Q: What does harmonic transition-state theory on r2SCAN+rVV10//rev-vdW-DF2 give for the elementary step BOH* + * → OH* + B* on Ru(0001) (remark: the same calculation in rev-vdW-DF2 missed its lab check on barriers)?
A: The log₁₀ of the forward rate constant kf (s⁻¹) at 200 °C is -7.6, the log₁₀ of the forward rate constant kf (s⁻¹) at 300 °C is -4.3, the log₁₀ of the forward rate constant kf (s⁻¹) at 400 °C is -1.9 and the log10 of the reverse rate coefficient in s⁻¹ per surface site at 300 °C, for unit coverages of the reacting species is 4.5.

Q: What does harmonic transition-state theory on RPBE//rev-vdW-DF2 give for the reaction MoO(OH)I2* + H* → MoOI2* + H2O* on Mo(110) (remark: only an estimate, as no saddle converged; further bonds break past the saddle)?
A: The log10 of the site-normalized forward rate constant in s⁻¹ at unit coverages, 200 °C is -0.1, the log10 of the site-normalized forward rate constant in s⁻¹ at unit coverages, 300 °C is 2.3, the log10 of the site-normalized forward rate constant in s⁻¹ at unit coverages, 400 °C is 3.9 and the log10 of the reverse rate coefficient in s⁻¹ per surface site at 300 °C, for unit coverages of the reacting species is 9.5.

Task: estimate the harmonic transition-state theory on r2SCAN+rVV10//rev-vdW-DF2 result for the dissociation of cyclo[CH(O)CH₂CH₂CHCHCH₂CH₂CH]* into COD* and O* on the Rh(111) surface (cod: 1,5-cyclooctadiene) (remark: the same calculation in rev-vdW-DF2 missed its lab check on barriers; the slab's lower magnetic state isn't used).
Answer: log₁₀ of the forward rate constant kf (s⁻¹) at 200 °C 4.6, log₁₀ of the forward rate constant kf (s⁻¹) at 300 °C 6.1, log₁₀ of the forward rate constant kf (s⁻¹) at 400 °C 7.1 and log10 of the reverse rate coefficient in s⁻¹ per surface site at 300 °C, for unit coverages of the reacting species -0.7

Q: What does harmonic transition-state theory on r2SCAN+rVV10//rev-vdW-DF2 give for hydrogen transfer from adsorbed CH₃NH to the Si-terminated (101̄1) surface of hexagonal MoSi₂ to form adsorbed CH₃N (remark: the same calculation in rev-vdW-DF2 missed its lab check on barriers)?
A: The log₁₀ of the forward rate constant kf (s⁻¹) at 200 °C is 1.0, the log₁₀ of the forward rate constant kf (s⁻¹) at 300 °C is 3.2, the log₁₀ of the forward rate constant kf (s⁻¹) at 400 °C is 4.8 and the log10 of the reverse rate coefficient in s⁻¹ per surface site at 300 °C, for unit coverages of the reacting species is 3.1.

Task: estimate the harmonic transition-state theory on optB88-vdW//rev-vdW-DF2 result for the reaction MoO(NH2)Cl2* + H* → MoO(NH2)Cl* + HCl* on Mo/N-terminated β-Mo2N(001) (remark: the same calculation in rev-vdW-DF2 missed its lab check on barriers; the program warned about an electronic state; only an estimate, as no saddle converged).
Answer: log10 of the site-normalized forward rate constant in s⁻¹ at unit coverages, 200 °C -13.4, log10 of the site-normalized forward rate constant in s⁻¹ at unit coverages, 300 °C -8.5, log10 of the site-normalized forward rate constant in s⁻¹ at unit coverages, 400 °C -5.0 and log10 of the reverse rate coefficient in s⁻¹ per surface site at 300 °C, for unit coverages of the reacting species 9.6

Task: estimate the harmonic transition-state theory on r2SCAN+rVV10//rev-vdW-DF2 result for the elementary step CH₂CH(CH₂)OH* + * → CH₂C(CH₂)OH* + H* on Ir(111) (remark: the same calculation in rev-vdW-DF2 missed its lab check on barriers).
Answer: log₁₀ of the forward rate constant kf (s⁻¹) at 200 °C 8.3, log₁₀ of the forward rate constant kf (s⁻¹) at 300 °C 9.2, log₁₀ of the forward rate constant kf (s⁻¹) at 400 °C 9.9 and log10 of the reverse rate coefficient in s⁻¹ per surface site at 300 °C, for unit coverages of the reacting species 5.0

Task: estimate the harmonic transition-state theory on rev-vdW-DF2 result for the reaction Ti(CH3CH(CH3)O)3(NH2)* + H* → Ti(CH3CH(CH3)O)2(NH2)* + CH3CH(CH3)OH* on N/Ti-terminated TiN(100) (remark: this method missed its lab check on barriers; the saddle is only one stage's, and another may be higher; DFT didn't follow the whole path).
Answer: log10 of the site-normalized forward rate constant in s⁻¹ at unit coverages, 200 °C -6.9, log10 of the site-normalized forward rate constant in s⁻¹ at unit coverages, 300 °C -3.2, log10 of the site-normalized forward rate constant in s⁻¹ at unit coverages, 400 °C -0.6 and log10 of the reverse rate coefficient in s⁻¹ per surface site at 300 °C, for unit coverages of the reacting species 10.0